Within r²SCAN molecular dynamics, the recoil ejection of Cl from the surface of initially bare α-quartz SiO2(0001), closed by siloxane bridges, then modified (added HCl: 0.7 per nm²) (kick along the outward normal to the Cl atom, which has 1 Cl-Si bond to the surface and is outermost, 1.44 nm² cell at 0 K, one trajectory after a recoil of 6.191 eV) is found to have a magnetization integrated over the atomic spheres of the Cl at 10.3 fs of 0.00 μ_B, a magnetization integrated over the atomic spheres of the Cl at 20.8 fs of 0.00 μ_B, a magnetization integrated over the atomic spheres of the Cl at 34.3 fs of 0.00 μ_B, a magnetization integrated over the atomic spheres of the Cl at 52.3 fs of 0.48 μ_B, a magnetization integrated over the atomic spheres of the Cl at 76.3 fs of 0.53 μ_B and a magnetization integrated over the atomic spheres of the Cl at 104.8 fs of 0.62 μ_B.
Within r²SCAN molecular dynamics, the recoil ejection of Cl from the surface of initially bare cubic TaN(100), then modified (added Cl: 10.4 per nm²) (5.141 eV Cl recoil perpendicular to and away from the surface, outermost site, 1 Cl–Ta surface bond, cell area 0.77 nm², 0 K, one run) is found to have a magnetization integrated over the atomic spheres of the Cl at 9.92 fs of 0.00 μ_B, a magnetization integrated over the atomic spheres of the Cl at 21.26 fs of 0.00 μ_B, a magnetization integrated over the atomic spheres of the Cl at 34.33 fs of 0.00 μ_B, a magnetization integrated over the atomic spheres of the Cl at 49.64 fs of 0.11 μ_B, a magnetization integrated over the atomic spheres of the Cl at 66.46 fs of 0.23 μ_B and a magnetization integrated over the atomic spheres of the Cl at 88.92 fs of 0.34 μ_B.